Cd3ZnS4 (space group P-43m), (110) surface | band alignment in G0W0 (on r2SCAN's bands) | quasiparticle ionisation energy (IE) from G_0W_0: 7.24 eV | E_vac − E_CBM (G0W0, most stable face): 4.64 eV
Zr3GeO8 (space group #121), (112) slab | G0W0@r2SCAN, with the vacuum from r2SCAN (remark: from the mean of two faces 0.8 eV apart) | quasiparticle ionisation energy (IE) from G_0W_0: 8.95 eV | electron affinity from one-shot GW: 2.80 eV